scandium monophosphide (ScP) (P6₃/mmc, no. 194) by DFT (r2SCAN) => phonon-limited resistivity at 300 K 26 μΩ cm
L12 NbCo₃ (Pm-3m, no. 221) by DFT-PBEsol => phonon-limited resistivity at 300 K 11 μΩ cm
BaYSb (P4/nmm, no. 129) by DFT-PBEsol (remark: doubtful) => phonon-limited resistivity at 300 K 264 μΩ cm
MnP-type nickel monosilicide (Pnma, no. 62), [001] axis strained uniaxially by -2% by DFT (r2SCAN) => phonon-limited resistivity at 300 K 9 μΩ cm; vs expt.: unstrained NiSi (Pnma): resistivity 20.2 μΩ cm (293 K)
La2N (P-3m1) by DFT-PBEsol => phonon-limited resistivity at 300 K 33 μΩ cm
TaReMoP₃ (Cm, no. 8) by DFT (r2SCAN) => phonon-limited resistivity at 300 K 20 μΩ cm
MgIrAgAl (F-43m, no. 216), in the MgIrRhAl lattice by DFT-PBEsol => phonon-limited resistivity at 300 K 4 μΩ cm
TaSiC₂ (Pmn2₁, no. 31) by DFT-PBEsol => phonon-limited resistivity at 300 K 69 μΩ cm
CdAg (R-3m) by DFT-PBEsol => phonon-limited resistivity at 300 K 4 μΩ cm; vs expt.: CdAg (Pm-3m): resistivity 6.6 μΩ cm (298 K)
LaIrAsO (P4/nmm) by DFT-PBEsol => phonon-limited resistivity at 300 K 59 μΩ cm
MgPt₂Ga (I4/mmm, no. 139) by DFT-PBEsol => phonon-limited resistivity at 300 K 5 μΩ cm
ordered Ta₁.₅Nb₁.₅Ir (R32, no. 155) by DFT-PBEsol => phonon-limited resistivity at 300 K 33 μΩ cm
Hf₂RuRh (Fm-3m, no. 225), in the Ti₂RuRh lattice by DFT (r2SCAN) => phonon-limited resistivity at 300 K 13 μΩ cm
HfTiIr₄Zn₂ (P4/mmm, no. 123) by DFT (r2SCAN) (remark: doubtful) => phonon-limited resistivity at 300 K 13 μΩ cm
RuNiCu₂Al₄ (Pmmm, no. 47) by DFT-PBEsol => phonon-limited resistivity at 300 K 13 μΩ cm
BaSr₂Mg (P4mm, no. 99) by DFT-PBEsol => phonon-limited resistivity at 300 K 58 μΩ cm
VNbCSn (P-6m2, no. 187) by DFT-PBEsol => phonon-limited resistivity at 300 K 19 μΩ cm
NiCu2Zn (P4/mmm) by DFT (r2SCAN) => phonon-limited resistivity at 300 K 4 μΩ cm
Zr₂AgZn₆ (P6/mmm, no. 191) by DFT (r2SCAN) => phonon-limited resistivity at 300 K 63 μΩ cm
WRhNi₄ (F-43m, no. 216) by DFT (r2SCAN) => phonon-limited resistivity at 300 K 32 μΩ cm
LaInGe (C2/m, no. 12) by DFT (r2SCAN) => phonon-limited resistivity at 300 K 70 μΩ cm
Hf₂Nb₂Al₃ (P6/mmm, no. 191), in the Hf₂Zr₂Al₃ lattice by DFT-PBEsol => phonon-limited resistivity at 300 K 90 μΩ cm
ZrTiN2 (P-3m1) by DFT-PBEsol => phonon-limited resistivity at 300 K 19 μΩ cm
MgNi₂Al (Fm-3m, no. 225) by DFT (r2SCAN) => phonon-limited resistivity at 300 K 5 μΩ cm
ScPd₂Au (P4/mmm, no. 123) by DFT-PBEsol => phonon-limited resistivity at 300 K 13 μΩ cm
RuRh₂ (P-3m1, no. 164) by DFT-PBEsol => phonon-limited resistivity at 300 K 6 μΩ cm
ordered Ti₂Se₀.₅S₀.₅ (P-6m2, no. 187), in the Hf₄SeS lattice by DFT-PBEsol (remark: doubtful) => phonon-limited resistivity at 300 K 150 μΩ cm
MgSc2Pd3 (P4/mmm) by DFT-PBEsol => phonon-limited resistivity at 300 K 11 μΩ cm
BaTaO3 (Cmmm), on the lattice of SrTaO3 by DFT (r2SCAN) => phonon-limited resistivity at 300 K 8 μΩ cm
CaZn (Pm-3m, no. 221) by DFT (r2SCAN) => phonon-limited resistivity at 300 K 14 μΩ cm
Zr₃NbN₄ (Pmm2, no. 25) by DFT (r2SCAN) => phonon-limited resistivity at 300 K 29 μΩ cm
ScIn₃ (I4/mmm, no. 139), in the YIn₃ lattice by DFT-PBEsol => phonon-limited resistivity at 300 K 20 μΩ cm